DFT results

Formula  Symmetry  Case  Method  Surface energy [J/m²]
CsPt2Si2  I4/mmm  (001) surface, another cut  r²SCAN  0.56
LiMg2InTe4(100) surface  Pmn21  -  r2SCAN+rVV10  0.42